DFT results

Task: estimate the r2SCAN+rVV10 result for tetragonal (P42/nmc) Hf0.5Zr0.5O2 with Ti on 18.8% of the cation sites (stress-free, one quasi-random Hf13Zr13Ti6O64 cell) (remark: the tetragonal cell is distorted, and is tetragonal only on average).
Answer: density 7.544 g cm⁻³

Q: What does r2SCAN meta-GGA give for Al at the Ta position (Al_Ta) in tantalum nitride [P6̄m2] (rich conditions defined by equilibrium with the elemental solids or by vacancy formation energies falling to zero, other intermetallic or compound phases disregarded) (remark: not checked against measurements)?
A: The E_sol(Al), Ta-rich, μ_Al = E_bulk(Al) is 2.70 eV and the E_sol(Al), N-rich, μ_Al = E_bulk(Al) is 0.05 eV.